Calculated properties

Task: estimate the PBE result for Ag2CuSn (space group P2_1/m) (+2.4% (001) biaxial strain, out-of-plane dimension fixed).
Answer: average in-plane stress (tensile positive) 3.799 GPa

Task: estimate the rigid-ion Morse (force field) result for titanium orthosilicate (space group F-43m) (relaxed from F-43m).
Answer: polycrystalline shear modulus in the Voigt-Reuss-Hill approximation 34.39 GPa, polycrystalline Young's modulus (Hill) 93.32 GPa, elastic stiffness coefficient c11 132.7 GPa, elastic stiffness coefficient c12 96.51 GPa, elastic stiffness coefficient c44 52.79 GPa and Poisson's ratio (Hill) 0.357

Q: What does PBEsol give for fluorite-type chromium dioxide (space group Fm-3m)?
A: The formation energy is -1.74 eV atom⁻¹.
Experimentally, CrO2 (P42/mnm) has a formation enthalpy of -582 kJ/mol (298 K).

Q: What does PBE give for LiCo6Ge3Si3 (space group P-6m2) (under an applied pressure of 3 GPa)?
A: The V/N is 12.2 Å^3/atom.